Computed values

## Ca2LaTaO6 [R-3, #148], biaxial ε∥ = +1.6%, (0001) plane
r2SCAN+rVV10 results
ΔE vs. the undeformed cell: 7.008 meV/atom
mean in-plane stress σ∥ (positive = tensile): 4.825 GPa

## Ga4AlSb5 [Imm2], +4.5% shear strain between [001] and [010]
MACE-MPA-0 (machine-learned potential) results
ΔE vs. the undeformed cell: 6.690 meV/atom
shear component of the stress tensor: 1.591 GPa

## Ti3Sn [Pm-3m, #221], under biaxial strain of +1.6% in the (001) plane, other dimensions fixed
PBEsol results
frequency of the lowest Γ-point optical mode (negative values denote imaginary frequencies): 151.8 cm-1

## CdZnTe2 [Pmc21, #26], +1.5% shear deformation between [100] and [001]
PET-MAD-S 1.6 (machine-learned potential) results
ΔE vs. the undeformed cell: 0.289 meV/atom
shear component of the stress tensor: 0.201 GPa